DFT results

| compound | symmetry | system | functional | remark | result |
|---|---|---|---|---|---|
| wurtzite AlN | P63mc | Re on Al's site, charge +2, spin 1, about C3v symmetry, nucleus: Al with 4 N at 1.86 to 1.95 Å, 3.19 Å from the atom with the most spin, mean of 6 alike | r2SCAN on HSE06 geometries | - | e²qQ/h of ²⁷Al 7.60 MHz; Voronoi spin population of the atom 0.011 electrons |
| hexagonal La₂O₃ | - | hydrogen interstitial neighboring an yttrium-on-lanthanum substitution, charge -1, atom: O with 1 Y at 2.35 Å and 3 La at 2.35 to 2.39 Å, 2.4 Å from the defect | PBEsol ΔSCF on r2SCAN geometries | such values missed their lab check | O 1s binding energy shift with respect to the corresponding site in the pristine bulk -0.13 eV; O 1s core-level shift with respect to the site-averaged pristine bulk value 0.00 eV |
| Ge(100)-(2×1), with one Br on each dimer atom | - | etch step (*Ge)2(*GeBr)GeBr + F(g) → (*Ge)2GeBrF + *GeBr• (F• breaking the Ge-Ge dimer bond), 1.28 nm² cell | r2SCAN+rVV10 | this method missed its lab check on barriers; a barrierless path may exist; any barrier to the etchant's arrival is left out; its electronic state is in doubt; semilocal DFT tends to lower or remove radicals' barriers; the saddle covers only a later part of the step; the saddle covers only part of the step | reverse barrier 0.14 eV |
| Zn₄SeS₃ | P4̄3m, cubic | aluminum-on-zinc substitution, ordered alloy | DD-RSH-CAM | this method missed its lab check | highest stable charge q 1 e; minimum stable charge q_min 0.00 e |
| polar orthorhombic HfO₂ | Pca2₁, orthorhombic | scandium-on-hafnium substitution neighboring a magnesium-on-hafnium substitution, charge 0, spin 1/2, about C1 symmetry, nucleus: Hf with 7 O at 2.03 to 2.26 Å, 4.61 Å from the atom with the most spin | HSE06 | a lower, rearranged state exists; the electron may be partly the host's own; the isotropic part lacks core polarization | A_iso(¹⁷⁷Hf) 4.21 MHz; ¹⁷⁷Hf dipolar HFC A_dip (A∥ = A_iso + 2A_dip) 1.37 MHz |
| GaN | P6₃mc, hexagonal | primary Ga recoil, wurtzite phase, recoil atom with 4 N bonds, 192-atom simulation cell, 0 K, recoil direction [0.78 0.11 -0.89 -1] at 52° to a bonded neighbour, trajectory missing the Ga atom 4.4 Å ahead by 1.1 Å, one trajectory, 29.7 eV recoil | PBEsol on r2SCAN geometries | not checked against measurements | E_stored (relaxed defect configuration) 10.70 eV |
| an O vacancy near the interface of amorphous Al2O3 on ZnO(11-20) | - | 5.3 Å into the amorphous Al2O3 from interface 2, at a site bonded to 3 Al | HSE06 | one site in one model; a metastable level; this method missed its lab check; includes rebonding | trap energy E_T − E_v in ZnO band-edge reference, vertical transition 0 → +1 0.69 eV; relaxation energy after the vertical transition from charge 0 to +1 1.81 eV; ΔQ between the relaxed geometries of charge states +1 and 0 6.0 amu^½ Å |
| adsorbed CH₂CNCH₂ on the Al/Cu-terminated (001) facet of the η2 phase of CuAl (lattice parameters a > c > b) | - | - | r2SCAN+rVV10//rev-vdW-DF2 | the same calculation in rev-vdW-DF2 missed its lab check | formation energy referenced to gas-phase CH₄, NH₃ and H₂ 3.60 eV |
| O at the Σ5 (310)[001] symmetric tilt grain boundary in bcc W | - | interstitial, 3.15 solute atoms per nm² | r2SCAN + Landauer transport | this method missed its lab check on pure metals' clean boundaries; the solute changed the boundary's structure; may not be converged | additional specific resistance due to the solute 0.37 fΩ m²; RA 1.50 fΩ m²; average reflection probability R 56.7 %; Landauer conductance per unit cross-sectional area 0.3771 ×10¹⁵ S/m² |
| α-cristobalite SiO₂(101) surface with 4.9 single silanol groups per nm² | - | surface O atom (bonded to Si, and to Fe of the adsorbate; 0.3 Å below the adsorbate-free surface's top heavy atom) beside the adsorbed product of the step O-Fe(C5H5)* + H2O → O-Fe(OH)* + CpH (earlier: FeCp2 binds at O-H and loses Cp as CpH), surface coverage 0.61 nm⁻² | PBEsol ΔSCF on r2SCAN+rVV10 geometries | its lab check passed, but had no case like this; the product may have lower forms; less sure, as electrons probably drifted into a level that the hole pulls down | E_B(O 1s) (adsorbate-free surface E_vac = 0, calibrated to one experimental line) 536.41 eV; ΔBE(O 1s) vs. the substrate peak -1.53 eV |
| hydroxylated MgO(111), with 13.1 bridging OH per nm² | - | band of the O-H stretch of hydrogen-bonded OH bonded to three Mg (3 modes per cell) at the reacting site after the step O-H* + HfCl4 → O-HfCl3* + HCl, 0.9 nm² cell | r2SCAN+rVV10 | such values missed their lab check in r2SCAN+rVV10; the product may have lower forms | intensity-weighted harmonic frequency ΣI_iω_i/ΣI_i 3716 cm^-1; harmonic band position after H → D exchange 2706 cm^-1 |
| β-Ga₂O₃ | C2/m, monoclinic | hydrogen interstitial neighboring a lithium-on-gallium substitution, Ga site with O coordination number 4 and average bond distance 1.84 Å, supercell moment 1 μB for charge 0, 0 μB for charge -1 | DD-r2SCAN | such values missed their lab check | 0 K emission peak width (FWHM) for capture of a CBM electron by the 0 charge state 0.63 eV |